Calculated properties

compound; space group; system; functional; result
Zn0.5Cd0.5TiO3; R-3; random-alloy phase; HSE06; theoretical E_gap 4.79 eV
4H-CSi; -; arsenic-boron pair (AsSi–BC); HSE06; "association energy (energy cost of separating the pair) for p-type limit, EF = Ev 0.66 eV; association energy (energy cost of separating the pair) for EF = Ev + Eg/2 1.27 eV; association energy (energy cost of separating the pair) for n-type limit, EF = Ec 1.27 eV; association energy (energy cost of separating the pair) for neutral defects 3.81 eV"